First-principles data

Q: What does r2SCAN with spin–orbit coupling give for Y<sub>2</sub>CoCu<sub>3</sub>Ga<sub>4</sub> [P-4m2]?
A: The magnetic anisotropy constant is -0.040 MJ/m³ and the magnetic anisotropy energy is -0.042 meV per magnetic atom.

Q: What does r2SCAN with spin–orbit coupling give for Rb2CoAuO4 [Amm2]?
A: The magnetic anisotropy constant is 0.0093 MJ/m³ and the magnetic anisotropy energy is 0.0096 meV per magnetic atom.

Task: estimate the r2SCAN with spin–orbit coupling result for Sc<sub>2</sub>CrAl<sub>3</sub> [R-3m].
Answer: magnetic anisotropy constant 0.026 MJ/m³ and magnetic anisotropy energy 0.017 meV per magnetic atom

Task: estimate the r2SCAN with spin–orbit coupling result for CaMnSi [P4/nmm].
Answer: magnetic anisotropy constant 0.29 MJ/m³ and magnetic anisotropy energy 0.11 meV per magnetic atom

Task: estimate the r2SCAN with spin–orbit coupling result for Ta2Nb3Fe [Cmmm].
Answer: magnetic anisotropy constant 1.82 MJ/m³ and magnetic anisotropy energy 1.1 meV per magnetic atom

Q: What does r2SCAN with spin–orbit coupling give for Co<sub>2</sub>S<sub>3</sub> [P-31c]?
A: The magnetic anisotropy constant is 0.23 MJ/m³ and the magnetic anisotropy energy is 0.22 meV per magnetic atom.

Task: estimate the r2SCAN with spin–orbit coupling result for LuFe<sub>2</sub>Si<sub>2</sub> [I4/mmm].
Answer: magnetic anisotropy constant -1.79 MJ/m³ and magnetic anisotropy energy -0.42 meV per magnetic atom

Q: What does r2SCAN with spin–orbit coupling give for Rh2MnAl [Fm-3m]?
A: The magnetic anisotropy constant is 0.78 MJ/m³ and the magnetic anisotropy energy is 0.27 meV per magnetic atom.

Task: estimate the r2SCAN with spin–orbit coupling result for MnNi<sub>9</sub>Zn<sub>2</sub> [P4/mmm].
Answer: magnetic anisotropy constant -0.20 MJ/m³ and magnetic anisotropy energy -0.021 meV per magnetic atom

Q: What does r2SCAN with spin–orbit coupling give for K<sub>3</sub>Mn<sub>2</sub>Cl<sub>2</sub>F<sub>5</sub> [I4/mmm]?
A: The magnetic anisotropy constant is -0.034 MJ/m³ and the magnetic anisotropy energy is -0.023 meV per magnetic atom.

Q: What does r2SCAN with spin–orbit coupling give for Y<sub>2</sub>Fe<sub>3</sub>Ir<sub>2</sub>B<sub>4</sub> [Fmmm]?
A: The magnetic anisotropy constant is 2.13 MJ/m³ and the magnetic anisotropy energy is 0.63 meV per magnetic atom.

Q: What does r2SCAN with spin–orbit coupling give for Ti2FePt9 [P4/mmm]?
A: The magnetic anisotropy constant is 0.22 MJ/m³ and the magnetic anisotropy energy is 0.25 meV per magnetic atom.

Q: What does r2SCAN with spin–orbit coupling give for Fe<sub>14</sub>CoGa [Cmmm]?
A: The magnetic anisotropy constant is 0.43 MJ/m³, the magnetic anisotropy energy is 0.034 meV per magnetic atom, the magnetic anisotropy field is 0.45 T, the magnetic hardness parameter is 0.31 and the bound on the energy product is 697 kJ/m³.

Q: What does r2SCAN with spin–orbit coupling give for ZrMnSi2 [Immm]?
A: The magnetic anisotropy constant is 0.044 MJ/m³ and the magnetic anisotropy energy is 0.016 meV per magnetic atom.

Q: What does r2SCAN with spin–orbit coupling give for MnFeCo<sub>14</sub> [Cmmm]?
A: The magnetic anisotropy constant is 0.27 MJ/m³, the magnetic anisotropy energy is 0.019 meV per magnetic atom, the magnetic anisotropy field is 0.31 T, the magnetic hardness parameter is 0.27 and the bound on the energy product is 460 kJ/m³.

Q: What does r2SCAN with spin–orbit coupling give for La2CoN3 [Immm]?
A: The magnetic anisotropy constant is 0.013 MJ/m³, the magnetic anisotropy energy is 0.0074 meV per magnetic atom, the magnetic anisotropy field is 0.12 T, the magnetic hardness parameter is 0.46 and the bound on the energy product is 15 kJ/m³.